[r2SCAN+rVV10] clean (111) surface of copper, W atom (in C5O5W; bonded to 5 C, and to 3 Cu of the surface) of reacted W(CO)6 (split into C5O5W (on Cu) and CO (on Cu)), adsorption density 1.14 nm⁻² (remark: other products may be lower): minimum bond distance r_min(W–C) = 1.99 Å, largest bonded W–C distance = 2.06 Å, shortest W–Cu bond length to the surface = 2.74 Å, length of the longest bond from tungsten to surface copper = 2.76 Å, height along the surface normal, measured from the adsorbate-free slab's topmost heavy atom = 2.4 Å
[PBEsol ΔSCF on r2SCAN+rVV10 geometries] hydroxylated monoclinic HfO2(-111), with 2.3 terminal OH and 2.3 bridging OH per nm², Hf atom (in C8H20HfN2; bonded to 2 N, and to 4 O of the surface) of the adsorbed product of the step O-H* + O-Hf(NEt2)3* → (O)2Hf(NEt2)2* + HNEt2 (earlier: Hf(NEt2)4 binds at O-H and loses NEt2 as HNEt2), coverage 0.76 per nm² (remark: its lab check passed, but had no case like this; the product may have lower forms; less sure for a transition metal in a compound): Hf 4f7/2 binding energy shift relative to the substrate peak = -0.92 eV